Calculated properties

Calculations on the complex formed by a Zn-site vacancy and Al incorporated on the Zn sublattice in InGaZnO4 [P2/m, no. 10] (ordered cation arrangement, net magnetization 1 μB (q = +2), 0 μB (q = +1)) with HSE (remark: one charge is never the lowest (negative U); such energies were too low in their lab check) yield a photon energy of vertical emission on electron capture at charge +2, if radiative of 0.42 eV and an E_opt (vertical), hole photoionization to the valence band from charge +2 of 2.60 eV.

With transition-state theory on rev-vdW-DF2//r2SCAN+rVV10, we obtain for the reaction O-SiH2(NEt2)* + N2H4 → O-SiH2(NHNH2)* + HNEt2 (co-reactant's ligand exchange; following O-H* + SiH2(NEt2)2 → O-SiH2(NEt2)* + HNEt2; the grafted Si is bonded to one O of the surface) on hydroxylated α-cristobalite SiO2(101) (single silanols, 4.9 OH/nm²) (1.63 nm² supercell) (remark: r2SCAN+rVV10 missed its lab check on barriers; a higher saddle may lie on the way; the products lie above the transition state) a log10 of the barrier-crossing rate in s⁻¹ per vacant site from the gas phase at 100 °C and 1 Torr of 0.6, a log10 of the barrier-crossing rate in s⁻¹ per vacant site from the gas phase at 200 °C and 1 Torr of 0.4, a log10 of the barrier-crossing rate in s⁻¹ per vacant site from the gas phase at 300 °C and 1 Torr of 0.3, a log10 of the barrier-crossing rate in s⁻¹ per vacant site from the gas phase at 400 °C and 1 Torr of 0.3, a log10(k_f/s⁻¹) at 100 °C starting from the adsorbed pre-reaction complex of 1.9 and a log10(k_f/s⁻¹) at 200 °C starting from the adsorbed pre-reaction complex of 3.9.

Calculations on the complex formed by a Zn-site vacancy and S incorporated on the O sublattice in wurtzite ZnO (charge +1, spin 1/2, about C1 symmetry, nucleus: O with 4 Zn at 1.93 to 2.01 Å, 3.7 Å from the atom with the most spin) with r2SCAN on HSE06 geometries yield an e²qQ/h for ¹⁷O of -0.89 MHz and a spin density integrated over the atom's Voronoi cell of 0.024 electrons.

With rev-vdW-DF2//r2SCAN+rVV10, we obtain for the ligand transfer F* + AlCl2(CH3) → Cl* + AlFCl(CH3), which hands Cl to a top Sn atom (originally bonded to 5 O and 1 F) on rutile-structured SnO2(110) after surface fluorination to 9.3 F/nm² (1.29 nm² surface cell) (remark: r2SCAN+rVV10 missed its lab check on barriers; a lower path may exist; sensitive to the slab's thickness) an energy barrier from the adsorbed state of 0.12 eV, a transition-state energy relative to the separated reactants of -1.04 eV and a transition-state energy relative to the adsorbed products of 0.50 eV.

With r²SCAN, we obtain for anatase TiO2 (I41/amd) with Cl on 3.12% of the O sites (1.8×10²¹ cm⁻³) (periodic array of neutral dopants, at the undoped r2SCAN lattice, site symmetry m, no spin-orbit coupling) (remark: not checked against measurements) an rms electron–impurity matrix element times supercell volume at momentum transfer 0.66 Å⁻¹, 0.12 eV from the band edge of 29 eV Å³.

Calculations on one impact of a neutral 25 eV Ar atom on (100)-oriented Ge slab with a 2×1 reconstruction and every dimer atom singly terminated by Cl (incident along the surface normal, on a trajectory passing 0.71 Å from the Ge atom 2.6 Å below the top and 1.29 Å from the Ge atom 4.0 Å below the top, substrate at 0 K, at the moment of maximum force on the projectile) with r2SCAN+rVV10 on r2SCAN geometries (remark: not checked against measurements; one trajectory, not a mean) yield a P.E. w.r.t. the resting slab and a non-interacting projectile of 17.43 eV.

With r²SCAN, we obtain for an O atom (neighbours Zn at 1.89 Å (which has 3 O), Zn at 1.99 Å (5 O), Zn at 2.00 Å (4 O), In at 2.23 Å (5 O)) in amorphous In-Ga-Zn oxide (In:Ga:Zn = 1:3:6) (defect-free, quenched sample 5) (remark: not checked against measurements; a learned potential made the glass) an initial-state O 1s core-level binding energy shift relative to the O average in the defect-free film of 0.11 eV.

With r2SCAN ΔSCF on HSE06 geometries, we obtain for an O atom (bonded to 3 Al at 1.73 to 1.87 Å; 2.4 Å from the defect's centre; 2.0 Å into the amorphous Al2O3 from the interface) at an O vacancy (charge +2; 1.0 Å into the amorphous Al2O3 from the interface) in a stack of β-Ga2O3(-201) capped with amorphous Al2O3 (remark: atoms' shifts narrowly missed their lab check; one small model of the interface; the glass has partly ordered) an O 1s chemical shift relative to the same atom in the absence of the defect of 1.40 eV.